zinc blende ZnS [No. 216], -0.5% uniaxial strain along [111] / PET-MAD-S 1.6 (machine-learned potential) / strain-induced change in total energy: 0.189 meV/atom / uniaxial tensile stress (negative in compression): -0.604 GPa
wurtzite InN, +3.6% biaxial strain in the (0001) plane, other dimensions held / GFN1-xTB (tight binding) / strain-induced change in total energy: 22.61 meV/atom / average in-plane stress (tensile positive): 5.330 GPa
zinc blende BeS [No. 216], +3% uniaxial strain along [111] / DFT (PBE) / strain-induced change in total energy: 7.094 meV/atom / uniaxial tensile stress (negative in compression): 5.375 GPa
beta-Li3N, +3% uniaxial strain along [1-100] / PET-MAD-S 1.6+D3(BJ) (machine-learned potential) / strain-induced change in total energy: 2.443 meV/atom / uniaxial tensile stress (negative in compression): 3.047 GPa
Mg3Sb2 [P-3m1], -0.5% uniaxial strain along [11-20] / r2SCAN meta-GGA / strain-induced change in total energy: 0.113 meV/atom / uniaxial tensile stress (negative in compression): -0.275 GPa
1T-SnS2, +1% biaxial strain in the (0001) plane, other dimensions held / PET-MAD-S 1.6+D3(BJ) (machine-learned potential) / strain-induced change in total energy: 2.471 meV/atom / average in-plane stress (tensile positive): 1.692 GPa
zinc blende GaP [No. 216], +1.5% biaxial strain in the (001) plane / MACE-MPA-0 (machine-learned potential) / strain-induced change in total energy: 3.492 meV/atom / average in-plane stress (tensile positive): 1.775 GPa
Zn2SSe [P-4m2], +1.5% biaxial strain in the (001) plane / PBE+D3(BJ) / strain-induced change in total energy: 2.150 meV/atom / average in-plane stress (tensile positive): 1.155 GPa